[the study of adsorption in HSE06+D4 (starting from r²SCAN's structures)] Gd5Y3O12 (C2/c), (111) surface, slab: large: HSE06-D4 adsorption energy of OH = 0.81 eV
[r2SCAN meta-GGA] TiTaMo (C2/m), (20-1) surface: adsorption energy of H2O calculated with the r²SCAN functional = -0.83 eV, adsorption energy of NH3 calculated with the r²SCAN functional = -1.01 eV, r²SCAN relative adsorption energy ΔΔE_ads(H2O − NH3) = 0.183 eV
[an independent-particle absorption spectrum with spin-orbit coupling (r²SCAN, with G0W0's shift)] CaBiO2Cl (P21/m), gap: G0W0, wavelength: 589, thickness: 500: computed absorption onset offset E_onset − Eg including SOC = 0.32 eV, refractive index n at 589 nm (with SOC) = 1.96, birefringence Δn at 589 nm including spin-orbit coupling = 0.119
[r2SCAN meta-GGA] filled skutterudite PrRu4As12: formation energy from the elements = -0.5 eV per atom